Crystal; Symmetry; Method; 4s orbital population per Ga atom (occupied states); Occupied Ga 4s band center relative to the Fermi level [eV]; 4p orbital population per Ga atom (occupied states); Occupied Ga 4p band center relative to the Fermi level [eV]
Sc₄RhPdGa₂; R3̄m; r²SCAN; 1.3; -6.72; 2.7; -2.47